Simulation summary

## InAsO4 (indium(III) arsenate) [No. 152]
mBJ results
remark: doubtful
hole mass (harmonic mean over directions): 5.091 m_e

## HfZrN [No. 65], -0.8% (100) biaxial strain
r2SCAN+rVV10 results
density of states at the Fermi level: 0.407 states/eV per atom

## Pd3Ag3Sn2 [Pmm2], +6.75% shear strain between [010] and [100]
DFT (PBE) results
mean distance to the nearest neighbour: 2.814 Å
shortest distance from Ag to its first shell of neighbours: 2.837 Å
longest distance from Ag to its first shell of neighbours: 3.052 Å

## WCrO6 [Pmma]
DFT (PBE) results
density: 4.719 g/cm³
mean distance to the nearest neighbour: 1.740 Å
lattice constant a: 7.223 Å
lattice constant b: 7.190 Å
lattice constant c: 4.496 Å
mean distance from the Cr site to its 5 nearest neighbours: 1.766 Å

## ordered AgIn0.5Ga0.5S2 [No. 82]
DFT (r2SCAN) results
shear modulus (Hill average): 17.28 GPa
Young's modulus (Hill average): 47.52 GPa
elastic constant C11: 79.52 GPa
elastic constant C12: 56.54 GPa
elastic constant C13: 56.26 GPa

## ordered Sc0.25In0.25Al0.5N [No. 156]
DFT (r2SCAN) results
volume: 12.7 Å³ per atom

## K2Ge2Se5 [No. 11]
DFT (PBE) results
remark: doubtful: the cell may not be fully relaxed
hole mass (harmonic mean over directions): 2.349 m_e

## Li7Sn2 [No. 65]
DFT-LDA results
density of states within about 0.4 eV of the Fermi level: 0.168 states/eV per atom